Relaxed structures from a DFT study of interstitial N near the interface of amorphous SiO2 on amorphous InGaZnO4

They can include metastable forms and reference structures, such as a clean host or a free molecule. Learned potentials proposed many of the starting structures, and made any amorphous part.

A periodic cell (Ga20In20NO150Si35Zn20, charge -2, net moment 1 μB), relaxed in r2SCAN:
246
Lattice="11 0 0 0 11 0 0 0 26.3236" pbc="T T T"
O 7.63 10.02 0.105
Si 9.32 10.075 0.09
Zn 0.378 5.934 0.244
O 9.797 0.561 0.314
O 6.766 1.928 0.336
O 1.478 7.602 0.405
O 4.67 3.729 0.539
Zn 8.865 2.144 0.593
Ga 6.309 0.205 0.71
O 2.181 2.574 0.721
O 9.499 6.189 0.776
O 2.186 10.563 0.757
In 5.408 5.865 0.885
O 6.629 7.544 1.121
O 9.957 9.071 1.216
N 0.666 4.704 1.747
Zn 3.302 3.778 1.993
In 8.611 7.55 1.961
Ga 0.84 8.634 1.962
In 1.886 1.03 2.189
O 8.88 3.204 2.184
O 1.747 4.99 2.529
O 6.108 10.814 2.463
O 4.464 5.418 2.68
Zn 4.718 9.348 2.701
Ga 10.526 3.593 2.838
O 2.616 8.386 2.813
O 10.874 7.402 3.116
O 0.737 10.234 3.123
O 5.971 2.849 3.163
O 0.379 2.022 3.257
O 3.552 10.857 3.271
O 3.152 2.449 3.437
Zn 7.808 2.42 3.542
Zn 3.656 6.951 3.661
O 8.155 8.54 3.739
Ga 5.681 4.545 3.81
O 7.135 5.666 3.934
Zn 7.407 10.287 3.889
In 5.019 1.187 4.001
Ga 2.277 9.799 4.094
Zn 0.774 5.935 4.162
O 5.129 8.184 4.215
O 8.586 0.791 4.28
O 10.379 4.506 4.505
In 10.682 0.612 4.662
In 9.967 8.219 4.841
Zn 6.838 7.412 4.902
O 2.504 6.205 5.019
Ga 2.594 2.245 5.198
O 6.133 10.873 5.267
O 1.787 0.6 5.367
In 8.438 4.944 5.444
O 4.832 4.594 5.452
O 7.325 3.132 5.571
O 2.724 9.054 5.691
O 10.692 9.846 5.817
O 4.298 1.922 5.936
Zn 5 9.321 5.93
O 8.669 6.97 5.959
O 0.284 6.995 6.105
O 10.157 1.847 6.334
O 1.903 3.613 6.263
Zn 10.91 3.636 6.346
Ga 3.232 4.992 6.308
In 7.968 1.218 6.39
Ga 2.014 7.546 6.511
Ga 5.673 3.473 6.726
O 6.207 7.931 6.87
In 1.997 10.509 7.22
O 9.508 4.752 7.333
O 8.182 10.438 7.445
O 3.242 6.448 7.462
Ga 10.049 6.636 7.507
O 6.175 1.8 7.628
O 4.264 10.141 7.587
Ga 4.534 0.958 7.671
O 6.609 4.892 7.653
Zn 10.051 9.825 7.67
O 4.039 3.928 7.92
Ga 7.535 8.748 7.87
Zn 5.375 6.586 8.093
O 2.776 1.277 8.216
O 1.643 8.608 8.157
Zn 10.413 1.664 8.364
O 9.256 8.113 8.355
O 8.529 2.197 8.469
Ga 2.456 3.051 8.508
O 0.355 10.985 8.49
Ga 7.986 4.02 8.608
O 0.612 3.239 8.788
O 0.425 6.141 8.764
Ga 6.866 1.434 9.424
In 2.306 6.978 9.417
O 4.393 7.616 9.522
O 6.854 9.053 9.575
O 5.071 0.706 9.713
Ga 10.796 4.675 9.651
In 4.786 9.605 9.714
O 6.679 3.264 9.939
Zn 4.932 4.19 9.866
O 8.96 4.888 9.952
Zn 0.977 9.669 9.975
O 3.219 3.056 10.288
O 6.23 5.94 10.537
O 3.438 5.597 10.624
In 8.405 9.567 10.834
O 2.876 10.118 10.758
O 7.709 0.668 10.895
O 10.347 10.301 10.868
In 3.208 1.128 10.976
O 1.386 8.021 11.099
Ga 7.92 5.813 11.237
O 0.539 4.971 11.331
Ga 4.778 6.738 11.321
O 9.796 2.506 11.42
Zn 2.369 4.264 11.539
O 8.966 7.272 11.664
Ga 10.607 0.884 11.794
In 7.761 2.672 11.794
O 1.307 1.589 11.958
O 4.768 8.488 12.066
In 0.14 6.905 12.334
O 5.735 2.509 12.376
Zn 10.574 3.836 12.606
O 7.67 4.625 12.643
In 2.7 8.934 12.709
O 7.573 9.452 12.768
O 3.627 1.109 13.083
O 4.566 5.714 13.117
O 9.956 0.067 13.401
O 2.179 6.867 13.41
Zn 7.934 0.218 13.531
O 2.447 4.167 13.484
Zn 8.511 7.901 13.527
Ga 5.772 9.201 13.512
Si 5.133 1.535 13.56
O 10.243 5.498 13.647
O 5.957 0.13 13.665
O 10.402 8.391 13.695
O 1.384 10.152 13.788
In 5.968 4.225 13.886
Si 3.108 5.625 13.908
In 1.907 2.028 13.973
O 8.227 2.084 14.001
Si 10.84 9.886 14.137
O 10.868 2.693 14.151
O 6.674 7.785 14.432
O 4.091 9.22 14.512
O 5.125 2.532 14.808
Si 9.467 2.536 14.96
Si 9.759 5.44 15.18
O 8.664 6.633 15.437
O 9.091 4.014 15.538
O 6.345 5.312 15.541
O 3.395 5.663 15.508
Si 7.014 6.732 15.631
O 10.36 10.022 15.703
O 2.105 2.012 15.965
O 0.048 5.677 16.117
Si 4.061 9.699 16.067
O 9.72 1.546 16.215
O 5.367 10.626 16.275
O 2.741 10.508 16.515
O 7.895 10.755 16.504
Si 9.497 0.005 16.642
Si 3.584 5.133 17.022
Si 2.475 1.001 17.128
O 4.385 3.754 17.078
O 6.669 7.395 17.069
O 4.24 8.47 17.091
Si 6.508 0.202 17.233
O 6.325 1.804 17.392
Si 0.575 5.531 17.617
O 2.089 4.969 17.655
Si 4.965 2.531 17.925
Si 5.268 7.507 17.874
O 3.797 1.415 17.994
O 4.447 6.126 17.981
O 1.287 0.938 18.23
O 9.939 10.766 18.174
O 0.548 7.03 18.25
O 10.577 4.58 18.477
O 6.437 10.555 18.719
Si 10.923 0.724 19.033
O 10.088 2.092 19.26
O 5.723 8.092 19.328
O 5.347 3.078 19.413
O 2.576 8.179 19.558
Si 10.316 3.606 19.738
Si 1.145 7.425 19.683
Si 5.863 9.621 19.891
O 4.344 9.99 20.344
O 3.07 3.977 20.356
O 0.251 0.062 20.463
O 1.37 6.071 20.524
O 0.148 8.423 20.477
Si 4.646 3.832 20.64
O 9.051 4.122 20.63
O 0.602 3.584 20.704
O 5.187 5.348 20.839
Si 3.309 8.861 20.842
Si 1.771 4.61 21.056
O 6.759 9.798 21.213
Si 0.582 9.746 21.324
O 3.998 7.665 21.702
O 2.157 9.612 21.692
O 4.863 2.994 22.005
Si 4.992 6.431 22.023
Si 8.746 3.968 22.214
O 6.474 7.001 22.255
O 7.443 3.057 22.442
O 1.979 4.765 22.64
O 10.803 9.824 22.712
O 6.051 0.829 22.814
O 8.886 8.044 22.796
Si 6.743 10.366 22.752
O 10.049 3.36 22.942
O 8.47 5.421 22.936
Si 6.04 2.426 22.954
Si 7.798 6.91 23.138
O 8.315 10.601 23.122
O 4.403 5.63 23.329
Si 9.417 9.46 23.419
O 6.051 9.341 23.757
Si 2.929 5.161 23.877
O 5.738 2.879 24.473
Si 10.538 3.503 24.493
O 2.341 6.482 24.627
O 7.462 6.947 24.723
O 0.759 2.488 24.777
O 2.964 3.836 24.811
O 10.807 5.07 24.869
O 3.007 1.05 25.048
O 2.854 9.202 25.014
O 9.697 9.354 24.994
Si 2.256 2.478 25.431
O 9.173 3.226 25.351
In 8.637 5.318 25.515
In 6.154 8.523 25.617
Si 2.728 7.697 25.656
Si 3.192 10.601 25.833
Si 5.96 3.222 26.042
O 6.835 4.598 26.202
O 4.261 7.349 26.162
O 4.806 10.414 26.248

A periodic cell (Ga20In20NO150Si35Zn20, charge -2, net moment 1 μB), relaxed in r2SCAN:
246
Lattice="11 0 0 0 11 0 0 0 26.3236" pbc="T T T"
Si 9.359 10.097 0.109
O 7.682 9.999 0.183
O 9.801 0.577 0.416
O 6.781 1.933 0.443
O 1.653 7.431 0.509
O 4.692 3.786 0.558
Zn 0.528 5.782 0.562
Ga 6.33 0.179 0.693
Zn 8.893 2.173 0.661
O 2.233 2.563 0.729
In 5.452 5.822 0.941
O 9.63 6.027 0.919
O 3.137 10.173 1.017
O 6.78 7.41 1.073
N 1.608 10.366 1.1
O 9.982 9.041 1.176
Ga 0.849 8.745 1.93
Zn 2.998 3.945 2.024
In 8.717 7.508 1.958
In 1.83 1.116 2.232
O 9.027 3.35 2.168
O 1.072 4.753 2.213
O 5.859 10.822 2.414
O 4.272 5.464 2.676
Zn 4.338 9.475 2.683
Ga 10.665 3.683 2.896
O 10.78 7.431 3.038
O 2.487 8.435 3.031
O 5.901 2.914 3.172
O 0.355 2.043 3.363
Zn 7.781 2.649 3.449
O 3.051 2.572 3.481
O 8.087 8.614 3.618
O 3.336 10.978 3.558
O 0.312 9.944 3.732
Zn 7.331 10.362 3.743
Ga 5.527 4.592 3.812
Zn 3.626 7.028 3.793
O 6.988 5.715 3.918
Zn 0.764 6.01 3.885
In 4.966 1.251 4.031
O 8.43 0.957 4.087
O 5.07 8.296 4.212
Ga 2.07 9.85 4.289
O 10.358 4.627 4.513
In 10.482 0.681 4.716
In 9.925 8.471 4.747
Zn 6.824 7.526 4.836
O 2.343 6.183 4.99
Ga 2.469 2.18 5.216
O 6.171 10.931 5.26
In 8.387 5.039 5.404
O 7.284 3.241 5.55
O 4.734 4.625 5.474
O 1.553 0.597 5.55
O 8.625 7.062 5.843
O 2.688 9.085 5.823
O 4.154 1.84 5.948
Zn 4.968 9.374 5.934
O 9.509 10.174 5.897
O 0.151 7.421 6.145
In 7.861 1.183 6.266
O 9.999 2.01 6.282
O 1.843 3.579 6.311
Zn 10.852 3.765 6.312
Ga 3.115 5 6.302
Ga 1.904 7.595 6.568
Ga 5.679 3.6 6.747
O 6.202 8.037 6.919
O 9.48 4.896 7.304
Ga 9.92 6.815 7.443
In 2.079 10.569 7.37
O 2.949 6.394 7.482
O 6.162 1.941 7.551
O 4.291 10.209 7.603
Ga 4.572 1.033 7.722
O 6.625 4.992 7.674
Zn 9.89 10.033 7.77
O 4.031 3.964 7.925
Ga 7.402 8.965 7.952
O 7.79 10.812 7.984
Zn 10.42 1.801 8.273
Zn 5.657 6.652 8.34
O 9.126 8.302 8.322
O 1.638 8.711 8.286
O 0.304 0.099 8.426
O 2.809 1.317 8.37
O 8.573 2.286 8.501
Ga 2.437 3.113 8.497
Ga 7.951 4.036 8.621
O 0.605 3.362 8.774
O 0.276 6.335 8.767
Ga 7.054 1.251 9.286
In 2.261 6.988 9.435
O 4.356 7.617 9.482
Ga 10.742 4.804 9.588
O 5.167 0.695 9.671
O 6.786 8.899 9.709
In 4.766 9.609 9.751
O 6.666 3.206 9.882
Zn 4.927 4.096 9.874
O 8.914 4.94 9.939
Zn 0.954 9.645 9.982
O 3.205 3.099 10.296
O 6.195 5.957 10.472
O 3.374 5.626 10.64
O 2.874 10.131 10.745
O 10.323 10.285 10.79
O 7.752 0.617 10.947
In 3.176 1.148 10.902
In 8.408 9.47 10.866
O 1.389 8.031 11.147
Ga 7.883 5.837 11.228
O 0.493 5.005 11.29
Ga 4.732 6.719 11.318
O 9.751 2.522 11.382
Zn 2.313 4.277 11.535
Ga 10.55 0.889 11.71
In 7.705 2.677 11.703
O 8.942 7.284 11.666
O 1.261 1.581 11.881
O 4.744 8.467 12.054
O 5.697 2.519 12.344
In 0.156 6.891 12.363
Zn 10.533 3.833 12.562
O 7.628 4.628 12.6
In 2.694 8.939 12.72
O 7.564 9.413 12.795
O 3.585 1.111 13.016
O 4.554 5.681 13.097
O 9.933 0.06 13.323
Zn 7.889 0.252 13.362
O 2.177 6.856 13.431
Si 5.089 1.519 13.507
O 2.41 4.153 13.47
Ga 5.764 9.177 13.503
O 5.908 0.11 13.575
O 10.246 5.482 13.648
Zn 8.516 7.884 13.568
O 10.407 8.399 13.669
O 1.373 10.191 13.751
In 1.854 1.978 13.92
In 5.958 4.181 13.877
Si 3.099 5.595 13.899
O 8.187 2.081 13.954
O 10.832 2.675 14.108
Si 10.826 9.909 14.086
O 6.64 7.737 14.419
O 4.079 9.189 14.498
O 5.093 2.489 14.777
Si 9.429 2.514 14.918
Si 9.751 5.409 15.18
O 8.657 6.615 15.41
O 9.06 3.991 15.506
O 6.354 5.262 15.528
O 3.408 5.618 15.495
Si 7.002 6.691 15.613
O 10.369 10.039 15.652
O 2.11 1.971 15.91
O 0.022 5.625 16.146
Si 4.067 9.669 16.054
O 9.685 1.537 16.184
O 5.383 10.59 16.222
O 2.748 10.476 16.5
O 7.908 10.699 16.493
Si 9.5 10.992 16.613
Si 3.598 5.085 17.009
Si 2.485 0.98 17.088
O 4.431 3.728 17.069
O 6.669 7.345 17.054
O 4.257 8.449 17.087
Si 6.518 0.16 17.195
O 6.346 1.762 17.347
O 2.103 4.879 17.631
Si 0.591 5.451 17.632
Si 4.995 2.489 17.902
Si 5.273 7.469 17.865
O 3.812 1.389 17.951
O 4.436 6.098 17.969
O 9.97 10.73 18.135
O 1.302 0.932 18.195
O 0.604 6.945 18.274
O 10.612 4.494 18.507
O 6.423 10.517 18.678
Si 10.963 0.655 19.019
O 10.114 2.006 19.305
O 5.755 8.045 19.312
O 5.398 3.003 19.396
O 2.658 8.062 19.589
Si 1.219 7.321 19.707
Si 10.376 3.517 19.774
Si 5.9 9.578 19.866
O 3.16 3.879 20.417
O 4.389 9.922 20.357
O 0.34 10.944 20.415
O 1.436 5.957 20.528
O 0.229 8.318 20.508
O 0.69 3.469 20.701
Si 4.746 3.753 20.651
O 9.142 4.041 20.701
O 5.277 5.277 20.821
Si 3.394 8.76 20.864
Si 1.842 4.505 21.082
O 6.828 9.776 21.159
Si 0.672 9.659 21.322
O 4.12 7.587 21.729
O 2.241 9.514 21.707
O 5.023 2.923 22.009
Si 5.095 6.329 22.038
Si 8.877 3.917 22.296
O 6.586 6.856 22.308
O 7.58 3.004 22.57
O 2.017 4.689 22.666
O 10.918 9.773 22.721
Si 6.872 10.312 22.707
O 8.983 8.019 22.805
O 6.148 0.757 22.868
Si 6.157 2.36 23.013
O 10.208 3.353 23.011
O 8.642 5.387 22.987
O 8.451 10.606 22.991
Si 7.929 6.858 23.173
O 4.479 5.493 23.31
Si 9.505 9.456 23.394
O 6.314 9.196 23.695
Si 3.012 5.027 23.886
O 5.794 2.799 24.529
Si 10.635 3.403 24.587
O 2.48 6.338 24.679
O 0.804 2.311 24.821
O 3.038 3.653 24.756
O 7.645 6.89 24.768
O 2.891 9.075 25.007
O 9.712 9.434 24.982
O 0.002 4.896 25.132
O 3.018 0.886 25.167
O 9.205 3.149 25.345
Si 2.303 2.354 25.45
In 8.759 5.25 25.614
In 6.328 8.454 25.606
Si 2.827 7.567 25.698
Si 3.453 10.424 25.748
O 5.097 10.368 25.871
Si 5.989 3.22 26.09
O 6.91 4.563 26.233
O 4.39 7.319 26.17

A periodic cell (Ga20In20NO150Si35Zn20, charge -1), relaxed in r2SCAN:
246
Lattice="11 0 0 0 11 0 0 0 26.3236" pbc="T T T"
Si 9.368 10.1 0.101
O 7.686 10.036 0.188
O 9.873 0.563 0.397
O 6.84 1.925 0.384
Zn 0.642 5.822 0.403
O 1.54 7.734 0.367
O 4.749 3.728 0.514
Zn 8.942 2.158 0.607
O 2.14 2.475 0.656
Ga 6.34 0.213 0.754
O 2.301 10.55 0.759
In 5.51 5.842 0.855
O 9.722 6.034 0.934
O 6.818 7.456 1.087
O 10.028 9.047 1.168
Zn 3.183 3.821 1.774
N 1.841 5.257 1.822
Ga 0.866 8.689 1.905
In 8.775 7.511 1.957
In 1.894 1.016 2.175
O 8.962 3.213 2.212
O 6.025 10.821 2.491
O 4.561 5.509 2.634
O 2.664 8.427 2.793
Zn 4.586 9.3 2.791
O 0.923 4.695 2.871
Ga 10.524 3.539 3.049
Zn 2.888 6.515 3.003
O 0.739 10.235 3.106
O 5.991 2.881 3.179
O 10.873 7.486 3.157
O 0.395 1.959 3.325
O 3.143 2.513 3.375
O 3.502 10.896 3.355
Zn 7.811 2.427 3.526
O 8.187 8.551 3.683
Ga 5.621 4.58 3.8
Zn 7.301 10.239 3.896
In 5.003 1.228 3.982
O 7.107 5.644 4.024
Ga 2.239 9.795 4.119
O 8.555 0.766 4.233
Zn 0.507 5.916 4.339
O 5.315 8.447 4.322
In 10.627 0.59 4.689
O 10.151 4.393 4.71
O 2.396 6.213 4.913
Zn 6.82 7.416 4.866
In 9.904 8.254 4.86
Ga 2.532 2.248 5.114
O 6.177 0.017 5.329
O 1.723 0.615 5.397
O 4.765 4.58 5.438
O 7.23 3.098 5.616
In 8.266 4.939 5.62
O 2.631 9.062 5.713
O 4.227 1.921 5.912
O 10.661 9.841 5.85
O 8.614 6.999 5.985
Zn 5.046 9.347 5.994
O 0.202 6.993 6.119
Ga 3.147 5.03 6.184
O 1.862 3.587 6.26
In 7.861 1.182 6.359
O 10.054 1.789 6.376
Zn 10.823 3.579 6.458
Ga 1.954 7.532 6.461
Ga 5.579 3.457 6.722
O 6.198 7.91 6.996
In 1.931 10.498 7.22
O 9.437 4.776 7.429
O 3.028 6.37 7.433
Ga 9.99 6.65 7.541
O 8.164 10.441 7.458
Ga 4.466 0.956 7.628
O 6.612 4.881 7.624
O 4.241 10.136 7.582
O 6.093 1.799 7.663
Zn 10.023 9.827 7.703
O 4.014 3.889 7.913
Ga 7.514 8.777 7.918
O 2.719 1.251 8.201
O 1.575 8.612 8.163
Zn 5.627 6.569 8.344
Zn 10.299 1.619 8.401
Ga 2.379 3.037 8.392
O 9.224 8.127 8.395
O 8.446 2.194 8.513
O 0.31 10.99 8.524
O 0.528 3.247 8.694
Ga 7.923 3.999 8.662
O 0.349 6.161 8.8
Ga 6.765 1.448 9.447
In 2.274 6.951 9.376
O 4.336 7.609 9.496
Ga 10.742 4.663 9.634
O 6.819 9.092 9.618
O 4.99 0.694 9.74
In 4.735 9.597 9.72
Zn 4.785 4.075 9.825
O 6.574 3.292 9.953
O 8.918 4.839 10.008
Zn 0.923 9.623 9.978
O 3.066 3.026 10.224
O 6.278 6.099 10.423
O 3.464 5.544 10.578
O 2.821 10.093 10.747
O 7.644 0.684 10.884
In 3.118 1.11 10.94
In 8.348 9.611 10.896
O 10.302 10.286 10.885
O 1.375 7.979 11.084
Ga 7.904 5.835 11.244
O 0.513 4.948 11.305
Ga 4.765 6.719 11.298
O 9.76 2.477 11.425
Zn 2.34 4.259 11.518
O 8.955 7.283 11.674
Ga 10.566 0.86 11.833
In 7.733 2.662 11.811
O 1.259 1.571 11.963
O 4.749 8.478 12.04
In 0.122 6.888 12.329
O 5.709 2.502 12.367
Zn 10.572 3.809 12.593
O 7.591 4.635 12.613
In 2.685 8.917 12.705
O 7.572 9.46 12.831
O 3.594 1.093 13.031
O 4.561 5.704 13.069
O 9.922 0.04 13.431
O 2.176 6.852 13.387
Si 5.092 1.515 13.53
O 2.444 4.155 13.453
Ga 5.751 9.177 13.509
O 5.92 0.116 13.649
O 10.235 5.475 13.631
Zn 8.51 7.887 13.551
Zn 7.9 0.203 13.692
O 10.406 8.37 13.705
O 1.369 10.143 13.761
In 5.929 4.198 13.897
Si 3.109 5.612 13.882
In 1.902 2.014 13.973
O 8.214 2.092 14.015
O 10.859 2.677 14.138
Si 10.835 9.867 14.15
O 6.633 7.725 14.385
O 4.078 9.2 14.499
O 5.063 2.504 14.785
Si 9.468 2.537 14.97
Si 9.763 5.44 15.174
O 8.652 6.629 15.395
O 9.101 4.015 15.542
O 6.354 5.272 15.539
O 3.428 5.635 15.472
Si 6.998 6.705 15.606
O 10.384 10.011 15.721
O 2.102 2.006 15.957
O 0.046 5.696 16.111
Si 4.063 9.681 16.061
O 9.733 1.541 16.213
O 5.387 10.586 16.259
O 2.751 10.507 16.489
O 7.908 10.758 16.451
Si 9.512 0.001 16.649
Si 3.603 5.114 16.999
O 6.663 7.392 17.028
Si 2.477 0.992 17.12
O 4.4 3.733 17.058
O 4.232 8.451 17.083
Si 6.521 0.181 17.218
O 6.323 1.78 17.375
O 2.104 4.955 17.615
Si 0.595 5.53 17.608
Si 4.971 2.517 17.923
Si 5.274 7.494 17.859
O 3.798 1.405 17.988
O 4.466 6.106 17.956
O 1.283 0.909 18.208
O 0.591 7.024 18.247
O 9.922 10.772 18.188
O 10.611 4.571 18.47
O 6.486 10.528 18.698
Si 10.933 0.717 19.042
O 10.116 2.093 19.269
O 5.755 8.071 19.304
O 5.363 3.075 19.402
O 2.631 8.135 19.566
Si 10.368 3.606 19.744
Si 1.184 7.413 19.685
Si 5.905 9.597 19.876
O 4.386 9.971 20.317
O 3.135 4.021 20.405
O 0.284 0.056 20.466
O 1.374 6.061 20.535
O 0.196 8.429 20.464
O 9.12 4.139 20.646
O 0.67 3.564 20.689
Si 4.713 3.842 20.652
O 5.289 5.348 20.85
Si 3.365 8.836 20.838
Si 1.807 4.615 21.082
O 6.79 9.76 21.206
Si 0.641 9.742 21.321
O 4.075 7.656 21.709
O 2.217 9.601 21.678
O 4.949 2.993 22.007
Si 5.059 6.414 22.046
Si 8.821 3.981 22.231
O 6.527 6.979 22.355
O 7.53 3.051 22.456
O 1.984 4.789 22.671
O 10.888 9.807 22.725
Si 6.822 10.36 22.733
O 6.116 0.816 22.794
O 8.946 8.052 22.807
Si 6.124 2.413 22.95
O 10.137 3.398 22.954
O 8.559 5.425 22.966
O 8.403 10.628 23.035
Si 7.886 6.902 23.186
O 4.439 5.594 23.325
Si 9.477 9.481 23.396
O 6.2 9.342 23.792
Si 2.971 5.135 23.896
O 5.835 2.844 24.481
Si 10.617 3.472 24.507
O 0.807 2.401 24.699
O 2.446 6.45 24.703
O 3.004 3.782 24.795
O 7.619 6.942 24.788
O 3.093 1.012 25.007
O 10.95 4.997 25.008
O 2.979 9.198 24.976
O 9.702 9.423 24.984
O 9.238 3.204 25.349
Si 2.291 2.409 25.37
In 8.795 5.32 25.609
In 6.277 8.524 25.648
Si 2.82 7.72 25.668
Si 3.288 10.585 25.814
Si 6.051 3.211 26.041
O 6.947 4.578 26.211
O 4.358 7.383 26.215
O 4.9 10.404 26.23

A periodic cell (Ga20In20NO150Si35Zn20, charge -1), relaxed in r2SCAN:
246
Lattice="11 0 0 0 11 0 0 0 26.3236" pbc="T T T"
O 7.095 4.453 0.004
Si 9.341 10.058 0.149
O 7.649 9.945 0.249
O 4.675 10.195 0.183
O 6.799 1.821 0.316
O 4.791 3.762 0.438
N 2.168 2.342 0.529
O 9.831 0.497 0.595
Zn 8.925 2.142 0.622
Zn 0.657 5.43 0.609
O 1.683 7.267 0.608
Ga 6.251 0.135 0.703
O 1.97 10.209 0.733
O 1.908 3.748 0.76
In 5.538 5.674 0.951
O 9.752 5.911 1.009
O 6.864 7.3 1.149
O 10.074 8.946 1.103
Ga 0.954 8.676 1.846
In 1.567 0.962 1.95
In 8.835 7.449 1.981
O 9.151 3.153 2.251
Zn 2.828 4.182 2.369
O 6.004 10.887 2.483
Zn 4.482 9.558 2.6
O 0.96 4.971 2.655
O 4.356 5.513 2.711
O 2.641 8.565 2.864
Ga 10.678 3.711 3.069
O 0.648 10.35 3.127
O 3.369 0.142 3.208
O 6.068 2.933 3.159
O 10.862 7.592 3.163
O 0.618 2.165 3.508
Zn 7.886 2.522 3.526
O 3.354 2.892 3.671
Zn 3.655 7.104 3.714
O 8.143 8.591 3.67
Ga 5.519 4.546 3.839
Zn 7.335 10.338 3.833
In 4.958 1.345 3.95
O 6.993 5.683 4.008
Ga 2.197 10.016 4.137
Zn 0.648 6.075 4.213
O 5.102 8.378 4.151
O 8.563 0.829 4.267
In 10.648 0.692 4.691
O 10.181 4.555 4.695
Zn 6.772 7.498 4.774
In 9.895 8.337 4.862
O 2.465 6.262 4.997
O 6.091 0.004 5.229
Ga 2.505 2.31 5.168
O 1.772 0.634 5.436
O 4.804 4.693 5.53
O 7.247 3.152 5.624
In 8.25 5.021 5.576
O 2.668 9.124 5.669
O 10.678 9.918 5.842
Zn 4.989 9.428 5.892
O 4.234 1.966 5.987
O 8.615 7.063 5.969
O 0.241 7.07 6.1
O 1.841 3.643 6.342
Ga 3.157 5.027 6.289
In 7.889 1.244 6.371
O 10.094 1.875 6.374
Zn 10.813 3.686 6.413
Ga 1.986 7.606 6.487
Ga 5.591 3.479 6.751
O 6.152 7.976 6.825
O 8.14 10.427 7.345
In 1.963 10.536 7.258
O 9.427 4.831 7.407
O 3.187 6.481 7.446
Ga 10.021 6.69 7.507
O 6.58 4.927 7.645
O 4.236 10.167 7.576
Ga 4.479 0.986 7.664
O 6.126 1.81 7.661
Zn 10.004 9.884 7.685
Ga 7.502 8.753 7.827
O 4.001 3.962 7.952
Zn 5.316 6.617 8.032
O 1.612 8.636 8.155
O 2.732 1.287 8.277
Zn 10.347 1.686 8.397
O 9.227 8.159 8.356
O 0.31 0.014 8.519
O 8.473 2.226 8.483
Ga 2.4 3.076 8.482
Ga 7.927 4.045 8.652
O 0.553 3.269 8.783
O 0.396 6.171 8.755
Ga 6.802 1.461 9.441
In 2.281 7.003 9.407
O 4.376 7.627 9.495
O 6.835 9.086 9.537
Ga 10.748 4.712 9.644
O 5.022 0.706 9.732
In 4.762 9.614 9.71
Zn 4.872 4.195 9.881
O 6.622 3.289 9.953
O 8.924 4.88 9.998
Zn 0.932 9.675 10
O 3.155 3.074 10.28
O 6.215 5.962 10.543
O 3.408 5.619 10.608
O 2.839 10.113 10.737
O 7.671 0.667 10.865
In 3.152 1.133 10.94
In 8.352 9.572 10.851
O 10.294 10.295 10.87
O 1.361 8.02 11.094
O 0.509 4.98 11.318
Ga 7.888 5.815 11.274
Ga 4.758 6.74 11.32
O 9.765 2.488 11.421
Zn 2.339 4.286 11.536
O 8.934 7.284 11.661
Ga 10.568 0.869 11.818
In 7.741 2.652 11.818
O 1.27 1.568 11.945
O 4.748 8.497 12.046
In 0.13 6.898 12.344
O 5.719 2.488 12.361
Zn 10.558 3.822 12.598
O 7.639 4.608 12.654
In 2.691 8.936 12.716
O 7.556 9.458 12.786
O 3.602 1.09 13.038
O 4.549 5.704 13.088
O 9.926 0.043 13.412
O 2.173 6.868 13.395
Si 5.101 1.516 13.536
O 2.424 4.169 13.471
Zn 8.504 7.897 13.538
Ga 5.754 9.184 13.52
Zn 7.907 0.197 13.632
O 10.226 5.484 13.631
O 5.926 0.115 13.674
O 10.395 8.378 13.691
O 1.365 10.148 13.766
In 5.937 4.207 13.896
Si 3.099 5.621 13.899
In 1.898 2.015 13.962
O 8.213 2.072 14.014
O 10.853 2.665 14.132
Si 10.829 9.872 14.143
O 6.659 7.743 14.394
O 4.086 9.192 14.515
O 5.074 2.515 14.781
Si 9.465 2.519 14.971
Si 9.763 5.43 15.177
O 8.661 6.622 15.418
O 9.101 4.002 15.537
O 6.348 5.29 15.539
O 3.419 5.653 15.487
Si 7.01 6.715 15.617
O 10.362 10.001 15.706
O 2.111 1.996 15.943
O 0.064 5.673 16.091
Si 4.064 9.663 16.082
O 9.719 1.519 16.215
O 5.395 10.552 16.302
O 2.753 10.496 16.494
O 7.906 10.722 16.531
Si 9.508 10.979 16.664
O 4.4 3.725 17.036
Si 3.613 5.112 17.005
O 6.663 7.406 17.035
Si 2.484 0.988 17.112
O 4.212 8.426 17.101
Si 6.516 0.158 17.272
O 6.326 1.763 17.382
O 2.117 4.962 17.628
Si 0.595 5.496 17.595
Si 4.974 2.514 17.909
Si 5.275 7.483 17.871
O 3.802 1.402 17.979
O 4.491 6.083 17.968
O 1.292 0.922 18.199
O 9.966 10.723 18.185
O 0.528 6.974 18.264
O 10.631 4.485 18.41
O 6.446 10.539 18.773
Si 10.957 0.681 19.041
O 10.104 2.034 19.276
O 5.749 8.058 19.318
O 5.361 3.087 19.379
O 2.573 8.05 19.59
Si 10.394 3.552 19.707
Si 1.108 7.362 19.708
Si 5.844 9.577 19.919
O 4.303 9.911 20.312
O 3.173 4.128 20.405
O 0.34 0.022 20.457
O 0.134 8.404 20.468
O 0.719 3.491 20.626
Si 4.742 3.859 20.638
O 9.154 4.133 20.584
O 1.258 6.02 20.58
O 5.401 5.33 20.858
Si 3.319 8.753 20.853
Si 1.791 4.588 21.082
Si 0.616 9.702 21.328
O 6.662 9.702 21.297
O 4.061 7.582 21.707
O 2.176 9.494 21.722
O 4.944 2.964 21.97
Si 5.067 6.362 22.063
Si 8.811 3.949 22.154
O 7.529 2.995 22.326
O 6.481 6.995 22.482
O 1.948 4.717 22.675
O 10.835 9.817 22.714
O 6.059 0.802 22.838
Si 6.748 10.337 22.808
Si 6.135 2.406 22.909
O 10.111 3.357 22.887
O 8.537 5.39 22.88
O 8.921 8.038 22.851
O 8.34 10.608 23.026
Si 7.898 6.848 23.208
O 4.431 5.471 23.278
Si 9.433 9.49 23.4
Si 3.024 4.875 23.868
O 6.158 9.389 23.96
O 5.947 2.909 24.429
Si 10.602 3.336 24.438
O 0.799 2.253 24.497
O 3.133 3.388 24.513
O 7.692 6.841 24.822
O 2.525 6.06 24.865
O 2.917 0.628 24.994
O 10.93 4.838 25.023
O 9.674 9.507 24.984
O 2.889 8.837 25.084
Si 2.282 2.15 25.178
O 9.238 3.024 25.286
In 8.874 5.211 25.643
In 6.326 8.336 25.702
Si 2.868 7.351 25.789
Si 3.102 10.259 25.878
Si 6.092 3.188 26.017
O 4.453 7.184 26.242
